When TiRh3 (Pm-3m) is calculated with DFT-LDA, the density of states within about 0.2 eV of the Fermi level is 0.845 states/eV per atom and the mean Fermi velocity is 4.331 10⁵ m/s.

When LaAuIn (P-62m) is calculated with PW91, the density of states within about 0.2 eV of the Fermi level is 0.512 states/eV per atom.

When RuCo (R-3m) (constrained to the RuIr lattice) is calculated with GGA-PBEsol, the density of states within about 0.2 eV of the Fermi level is 1.427 states/eV per atom, the mean Fermi velocity is 3.110 10⁵ m/s, the spin polarisation near the Fermi level is -23.06 %, the largest spin moment on one atom is 1.749 μB, the Drude plasma energy (mean over directions) is 6.199 eV and the Drude plasma energy (in the basal plane) is 6.715 eV.

We ran PW91 on NiAl2 (P-3m1) and found that its density of states within about 0.2 eV of the Fermi level is 0.416 states/eV per atom.

We ran TPSS on In2P3 (C2/m) (constrained to the Au2P3 lattice) and found that its density of states within about 0.2 eV of the Fermi level is 0.383 states/eV per atom.

We ran WC on ZrLi (Pm-3m) and found that its density of states within about 0.2 eV of the Fermi level is 1.014 states/eV per atom and its mean Fermi velocity is 3.318 10⁵ m/s.

When Sc2AgTiN4 (P-6m2) ((0001) plane strained biaxially by -1.5%, remaining dimensions unchanged) is calculated with SCAN, the density of states within about 0.2 eV of the Fermi level is 0.142 states/eV per atom.

We ran r²SCAN+D4 on ZnSbAsO (P4/nmm) (at 3 GPa) and found that its density of states within about 0.2 eV of the Fermi level is 0.113 states/eV per atom.

We ran DFT-LDA on V3Mn3Sn2 (Amm2) (+1.6% biaxial strain in the (001) plane, other dimensions held) (remark: doubtful) and found that its density of states within about 0.2 eV of the Fermi level is 0.938 states/eV per atom, its spin polarisation near the Fermi level is 23.35 % and its largest spin moment on one atom is 1.993 μB.

When Hf2CoPt3Si4 (P-4m2) (+1.5% (001) biaxial strain) is calculated with GGA-PBE, the density of states within about 0.2 eV of the Fermi level is 0.560 states/eV per atom, the spin polarisation near the Fermi level is -2.14 %, the largest spin moment on one atom is 0.815 μB, the energy relative to the unstrained cell is 3.011 meV/atom and the mean in-plane stress, positive in tension is 2.204 GPa.

When ZrTa2NbN4 (Cmmm) (under an applied pressure of 4.5 GPa) is calculated with r²SCAN, the density of states within about 0.2 eV of the Fermi level is 0.365 states/eV per atom.

When Hf4Zr3Sn (Pmm2) (-1.5% uniaxial strain along [010]) is calculated with GGA-PBEsol, the density of states within about 0.2 eV of the Fermi level is 0.879 states/eV per atom, the energy relative to the unstrained cell is 2.045 meV/atom and the uniaxial stress, positive in tension is -2.292 GPa.

We ran PBEsol+D3(BJ) on Li3Ag3Sn2 (Pmm2) (-4.5% (001) biaxial strain) and found that its density of states within about 0.2 eV of the Fermi level is 0.301 states/eV per atom.

When Co2NiCu2Al5 (P4mm) (+0.75% (001) biaxial strain) is calculated with GGA-PBEsol, the density of states within about 0.2 eV of the Fermi level is 0.371 states/eV per atom, the spin polarisation near the Fermi level is 11.31 %, the largest spin moment on one atom is 0.444 μB, the energy relative to the unstrained cell is 0.883 meV/atom and the mean in-plane stress, positive in tension is 1.544 GPa.

When MoMn (Pm-3m) is calculated with GGA-PBEsol, the density of states within about 0.2 eV of the Fermi level is 1.464 states/eV per atom, the mean Fermi velocity is 3.371 10⁵ m/s and the energy relative to the Cmmm structure is 12.31 meV/atom.

When MnNiGeSn (F-43m) is calculated with PW91, the density of states within about 0.2 eV of the Fermi level is 0.782 states/eV per atom, the mean Fermi velocity is 3.643 10⁵ m/s, the spin polarisation near the Fermi level is -18.05 % and the largest spin moment on one atom is 4.007 μB.